Computed values

At the G0W0@r2SCAN level, boron trifluoride in P4_12_12 shows a calculated minimum direct band gap (G0W0+SOC) of 14.50 eV and a calculated G0W0+SOC direct–fundamental gap difference of 0.03 eV.